DFT results

Within PET-OMAD-S (machine-learned potential), Pt2Nb2S6TeSe in Cm, #8 (remark: doubtful: it includes the strain energy of another functional's geometry) is found to have an excess enthalpy over a mechanical mixture of Pm NbPtS3Se and Pm NbPtS3Te of 7.760 meV atom⁻¹.